{"formula": "amorphous In-Ga-Zn oxide (In:Ga:Zn = 2:3:1)", "case": "O atom (of a hydroxyl; neighbours Ga at 1.93 Å (which has 4 O), In at 2.17 Å (6 O); H at 0.986 Å; 0.99 Å from the defect) at interstitial H (charge -1; as a hydroxyl; nearest metals Ga at 2.4 Å, In at 2.6 Å, Ga at 2.6 Å, In at 3.0 Å and Zn at 3.1 Å)", "xc": "LAK ΔSCF on r2SCAN geometries", "remark": "a learned potential made the glass; metals trap two of the electrons, and in HSE06 such forms are almost never as stable as charge +1; without the cell's charged background, about 0.2 eV higher per unit of positive charge", "O 1s XPS binding energy shift vs. the mean over O atoms in the defect-free film [eV]": 0.73}
{"formula": "stack of α-In2Se3-type In2S3 (fourfold side down), α-In2Se3-type In2S3 (fourfold side down) and α-In2Se3-type In2S3 (fourfold side up) (bottom to top) in AbBcA BaAcB AcBbA stacking", "case": "sites lettered from the bottom, anions in capitals", "xc": "rev-vdW-DF2 with spin-orbit coupling", "remark": "not checked against measurements; rough, as the gap is nearly or fully closed", "contribution of layer 2 from the bottom to the conduction band minimum [%]": 10, "contribution of layer 3 from the bottom to the conduction band minimum [%]": 2}
{"formula": "NH* dissociation to H* and N* on the Al/Rh-terminated RhAl(110) surface", "xc": "RPBE//rev-vdW-DF2", "activation energy from the adsorbed reactant [eV]": 1.81}
{"formula": "trigonal lithium niobate", "case": "S substitutional on O", "xc": "G0W0@r2SCAN + r2SCAN relaxation energies", "remark": "the host's gap is unsure; the carriers probably lie mostly on the host's atoms; not converged with the cell's size; not checked against measurements", "trap level Et − Ev (0/2+) [eV]": 2.77}
{"formula": "Ge (germanium)", "case": "interstitial Ta diffusion, path: the lowest for long-range travel, charge +2", "xc": "DFT (r2SCAN)", "migration barrier [eV]": 1.31}
{"formula": "V_N near the Si3N4/GaN interface on the polar faces of GaN", "case": "5.5 Å into the amorphous Si3N4 from interface 1, the Ga face, (0001), of GaN against Si3N4, at a site bonded to 3 Si, Fermi level at the VBM of GaN, against N2 molecules", "xc": "DFT (r2SCAN)", "remark": "one site in one model; the defect moves or rebonds away from this site; not checked against measurements", "formation energy of the defect with charge q = 0 [eV]": 2.79}
{"formula": "aqueous equilibrium [HfCl(H2O)7]³⁺ + Cl⁻ ⇌ [HfCl2(H2O)5]²⁺ + 2 H2O", "xc": "ωB97M-V/SMD//B3LYP-D4 with 12 explicit outer waters plus a DLPNO-CCSD(T) correction found without them", "remark": "the same calculation in ωB97M-V/SMD missed its lab check; the method's mean absolute error on like measurements is 2.3 log units", "log10 of the stability constant at 25 °C": 3.5}
{"formula": "gas-phase ion-pair formation e⁻ + AlH2Ph → AlHPh⁺ + H⁻ + e⁻", "xc": "PBE0-D3(BJ)//ωB97X-D3(BJ)", "remark": "not checked against measurements", "thermochemical reaction threshold ΔE(0 K) [eV]": 9.35}
{"formula": "substrate-free ZrO2 film 6 cation layers thick, cut parallel to the (010) plane of the monoclinic P21/c crystal", "case": "with 1 NH3 taken up on each face per 27 Å² cell", "xc": "HSE06 on r2SCAN+rVV10 geometries", "remark": "not checked against measurements; sensitive to the arrangement of H; the k-mesh can miss a band edge", "two-surface average ionization energy (IE) [eV]": 6.94, "Eea averaged over the two sides [eV]": 1.97, "calculated energy band gap (counting any surface states) [eV]": 4.97}
{"formula": "superlattice of alternating rutile TiO2 and HfO2 layers in the (100) orientation", "case": "5 and 1 cation planes in turn, stress-free, space group P2/m, the ideal rutile cell's axes", "xc": "DFT (LDA)", "remark": "the same calculation in r2SCAN+rVV10 missed its lab check; the rutile cell can't hold a distortion that may lower it; functionals disagree on whether it's polar; undoped rutile TiO2 comes out much too soft", "soft-mode frequency along the a axis [cm⁻¹]": 137, "frequency of the soft mode polarized along b [cm⁻¹]": 133, "ω_soft (E ∥ c) [cm⁻¹]": 21, "relative weight of the soft mode in the phonon part of the permittivity (E ∥ a)": 0.17, "b-axis soft-mode contribution normalized to the b-axis ionic dielectric constant": 0.22, "fraction of the c-axis ionic permittivity due to the soft mode": 0.98}
{"formula": "polar orthorhombic (Pca21) Hf0.5Zr0.5O2 with Y on 6.25% of the cation sites and compensating vacancies on 1.56% of the O sites", "case": "(001) film at +1% biaxial strain, one quasi-random Hf15Zr15Y2O63 cell, single domain, axis 1 the long one and 3 along the polarization as counted from fluorite", "xc": "r2SCAN+rVV10", "remark": "not checked against measurements", "e33 [C/m²]": -1.69, "e31 [C/m²]": -1.83, "e32 [C/m²]": -1.65, "e15 [C/m²]": -0.32, "e24 [C/m²]": 0.57}
{"formula": "HfCl4 + SiH2I2 → HfCl3I + SiH2ClI (gas-phase ligand exchange)", "xc": "transition-state theory with Eckart tunneling on CCSD(T)//ωB97X-D3(BJ)", "remark": "not checked against measurements; its basis overbinds saddles with such heavy atoms, so the barrier is probably too low", "decadic logarithm of the reaction rate constant in cm³ per molecule per second at 100 °C in the high-pressure limit": -26.3, "decadic logarithm of the reaction rate constant in cm³ per molecule per second at 200 °C in the high-pressure limit": -23.9, "decadic logarithm of the reaction rate constant in cm³ per molecule per second at 300 °C in the high-pressure limit": -22.3, "decadic logarithm of the reaction rate constant in cm³ per molecule per second at 400 °C in the high-pressure limit": -21.1}
{"formula": "gas-phase dissociative electron attachment e⁻ + SnH2(NCMe) → SnH(NCMe) + H⁻", "case": "NCMe: acetonitrile", "xc": "PBE0-D3(BJ)//ωB97X-D3(BJ)", "remark": "not checked against measurements", "thermochemical reaction threshold ΔE(0 K) [eV]": 2.00}
{"formula": "substitutional defect N_S in an unsupported 1T-SnS2 sheet one monolayer thick", "xc": "hybrid DFT (HSE06)", "remark": "such sites, shapes and spins missed their lab check", "M_tot (spin only, q = +2) [Bohr magnetons]": 1, "separation between the N atom and its closest neighbour, S, for q = +2 [Å]": 1.64, "N Bader charge, charge state +2 [e]": -1.26, "M_tot (spin only, q = +1) [Bohr magnetons]": 0.0, "separation between the N atom and its closest neighbour, S, for q = +1 [Å]": 1.70, "N Bader charge, charge state +1 [e]": -1.31}
{"formula": "Si DB with three O nearest neighbours near the interface of SiO2/4H-SiC, polar faces", "case": "4.6 Å into the amorphous SiO2 from interface 1, the Si face, (0001), of 4H-SiC against SiO2, total charge 0, reaction: Si• + NH3 → Si-NH2 + H", "xc": "hybrid DFT (HSE06)", "remark": "one path at one site in one model; the bonds that change differ from those named; not checked against measurements", "apparent reaction barrier measured from the isolated neutral dangling bond and gaseous NH3 [eV]": 0.63, "FS energy referenced to the separated reactants, neutral dangling bond and gas-phase NH3 [eV]": 0.07}
{"formula": "the aqueous equilibrium [In(H2O)6]³⁺ + C5H5N ⇌ [In(C5H5N)(H2O)5]³⁺ + H2O", "case": "ligand, in any protonation state: pyridine", "xc": "PBE0-D3(BJ)/SMD//B3LYP-D4 with no outer waters", "remark": "the same calculation in ωB97M-V/SMD missed its lab check; the method's mean absolute error on like measurements is 8.8 log units", "log10 of the stability constant at 25 °C": 5.0}
{"formula": "clean Si-Co-Si trilayer-terminated CoSi2(111)", "case": "C atom (bonded to O and 2 C) of intact adsorbed acetylacetone (enol), coverage 0.91 per nm²", "xc": "r2SCAN+rVV10", "length of the C–O bond [Å]": 1.30, "C-C bond length (min) [Å]": 1.41, "largest bond length d(C–C) [Å]": 1.48, "vertical position with respect to the top non-H surface atom prior to adsorption [Å]": 2.6}
{"formula": "IrAl(110)/Pca2_1-Hf0.5Zr0.5O2(001)/IrAl(110) heterostructure under short-circuit boundary conditions", "case": "8 cation planes thick, ordered alloy, CsCl-type IrAl strained to fit the film, abrupt single-domain model, polarization counted from cubic fluorite, polarized from bottom to top, with one O vacancy in the outermost layer at the top interface, one per 79 Å², neutral cell", "xc": "LDA on r2SCAN+rVV10 geometries", "remark": "not checked against measurements", "uncorrected energy cost of creating a vacancy, taking O2 at 0 K as the reference state [eV]": 4.12}
{"formula": "zinc-blende silicon carbide", "case": "Mn substitutional on C, charge +2, 3 unpaired electrons, Mn relaxed off the site, like an interstitial beside a vacancy", "xc": "DFT (PBEsol)", "remark": "from a small supercell, whose images affect the defect strongly", "smallest eigenvalue of the on-site force-constant matrix of Mn [eV/Å²]": 14.8, "on-site force constant of Mn along the intermediate principal axis [eV/Å²]": 24.4, "on-site force constant of Mn along the stiffest direction [eV/Å²]": 24.4}
{"formula": "pair of neutral Cu and I atoms in vacuum", "case": "lowest electronic state found, spin-unrestricted", "xc": "scalar-relativistic Hartree-Fock", "remark": "unlike r2SCAN's", "N↑ − N↓ at 0.3 Å separation": 2, "N↑ − N↓ at 0.4 Å separation": 2, "N↑ − N↓ at 0.45 Å separation": 0.00, "N↑ − N↓ at 0.7 Å separation": 2}
{"formula": "amorphous InGaZnO4 of low density (5.53 g/cm³)", "case": "Zn atom (bonded to 4 O; 3.72 Å from the defect) at an O vacancy holding one H (charge -1; as H on metal; the missing O was bonded to 1 Ga and 3 Zn; nearest metals Zn at 2.0 Å, Ga at 2.2 Å, Zn at 2.5 Å, Zn at 2.5 Å and Zn at 2.7 Å)", "xc": "HSE06 on r2SCAN geometries", "remark": "such values missed their lab check; a learned potential made the glass; it may ionize in a larger cell; metals trap two of the electrons, and in HSE06 such forms are almost never as stable as charge +1", "⁶⁷Zn NMR quadrupolar coupling parameter C_Q [MHz]": 25.5}
{"formula": "CoCl* → Co* + Cl* on CoSi(100) (Co/Si termination)", "xc": "rev-vdW-DF2", "remark": "this method puts whole depositions too far uphill", "energy of reaction with all species adsorbed separately [eV]": 0.78}
{"formula": "perovskite-type BaTiO3 with 2 Y on the Ti sublattice and 1 vacancy on the O sublattice per 8 formula units", "case": "lowest arrangement found, stress-free, space group P1", "xc": "r2SCAN+rVV10", "remark": "not checked against measurements", "O weight at the valence band maximum (VBM)": 0.99, "fractional contribution of titanium to the conduction band edge": 0.74, "fractional contribution of oxygen to the conduction band edge": 0.19}
{"formula": "the gas-phase reaction In(NMe2)3 + H2S → In(NMe2)2(SH) + HNMe2", "xc": "CCSD(T)//ωB97M-V", "remark": "not checked against measurements; the reactants first form a complex; the barrier from the reactants' complex may be much higher", "ΔH‡ (298 K), one step, relative to separated reactants [kJ mol⁻¹]": -30.9}
{"formula": "rock-salt titanium carbide", "sg": "No. 225", "case": "interstitial He diffusion, path: the lowest for long-range travel", "xc": "RPBE", "remark": "not checked against measurements", "lowest principal value of the elastic dipole difference, saddle point minus orientation-averaged ground state (positive = expansive) [eV]": -7.1, "intermediate principal value of the saddle-point elastic dipole tensor relative to the orientation-averaged ground state (positive = expansive) [eV]": 5.8, "max. principal value of the migration dipole tensor, transition state minus orientational average of the ground state (> 0 for expansion) [eV]": 6.8}
{"formula": "clean (110)-oriented GaP surface", "case": "reaction Al(CH3)3(g) → Al(CH3)2* + CH3* (dissociative adsorption; Al(CH3)2 goes to the P atom and CH3 to the Ga atom) at two bonded surface atoms (bare Ga and bare P), 1.25 nm² cell", "xc": "r2SCAN+rVV10", "remark": "its k-points omit Γ, so the gap may be too wide", "position of the slab's highest filled level on the vacuum scale prior to the reaction step [eV]": -5.79, "lowest unoccupied energy level of the starting slab with respect to vacuum [eV]": -3.92}
{"formula": "O at an interstitial site in amorphous Ga-Zn oxide (Ga:Zn = 1:1 at. ratio)", "case": "at a site where it rests at charge 0 as a peroxide ion, with O bonded to Zn at 2.02 Å, Ga at 2.04 Å, Zn at 2.25 Å, and O bonded to Zn at 1.99 Å, Zn at 2.02 Å, Fermi level at the conduction band minimum, against ½O2", "xc": "hybrid DFT (HSE06)", "remark": "a learned potential made the glass; not checked against measurements, and a related check on crystals missed; one site in one model", "formation energy at charge 0 [eV]": 0.97, "formation energy at charge -2 [eV]": -1.98}
{"formula": "iodine loss from adsorbed TiI4 (TiI4* → TiI3* + I*) on the Si/Ti-terminated C54-TiSi2(131) slab with bulk axes a < b < c", "xc": "rev-vdW-DF2", "remark": "this method missed its lab check; the saddle has no imaginary mode on a rigid slab; it probably has a faster way to split", "activation energy from the adsorbed reactant [eV]": 0.04, "ETS relative to the gas-phase reactant [eV]": -4.02}
{"formula": "amorphous Ga2O3", "case": "Ga atom (with a share of the trapped electrons; neighbours O at 1.99, 2.02, 2.13 and 2.26 Å; nearest metal Ga at 2.45 Å; 1.45 Å from the defect) at an O vacancy (charge 0; the missing O was bonded to 3 Ga; nearest metals Ga at 1.4 Å, Ga at 1.5 Å, Ga at 2.3 Å, Ga at 3.2 Å and Ga at 3.6 Å)", "xc": "LAK on r2SCAN geometries", "remark": "such values missed their lab check; a learned potential made the glass", "⁷¹Ga quadrupole coupling constant (C_Q) [MHz]": -27.4, "EFG asymmetry parameter η": 0.32}
{"formula": "OH⁺ + La(OH) + 2e⁻ fragmentation channel of gas-phase La(OH)2 under electron impact", "xc": "PBE0-D3(BJ)//ωB97X-D3(BJ)", "remark": "not checked against measurements", "thermochemical reaction threshold ΔE(0 K) [eV]": 18.07}
{"formula": "clean Ru(0001)", "case": "C atom (bonded to 3 F, and to Ru of the surface) of intact adsorbed CF3, coverage 0.99 per nm²", "xc": "r2SCAN ΔSCF on r2SCAN+rVV10 geometries", "remark": "not checked against measurements", "C 1s CLS relative to C coordinated to 4 H in an isolated CH4 molecule, with the pre-adsorption surface work function added [eV]": 3.70, "initial-state C 1s binding energy shift (vs. C bound to 4 H in gaseous CH4, work function of the adsorbate-free surface added) [eV]": 7.16, "screening contribution ΔE_scr to the C 1s XPS shift from C with 4 H nearest neighbours in CH4 vapour, after adding the surface's pre-adsorption work function [eV]": -3.46}
{"formula": "atomic C adsorbed on Mo/N-terminated β-Mo2N(001)", "xc": "rev-vdW-DF2", "q_Bader(ads) [e]": -1.26, "adsorbate-induced work function change, one adsorbate per 1.08 nm² [eV]": 0.07, "highest harmonic wavenumber of the adsorbate [cm⁻¹]": 598}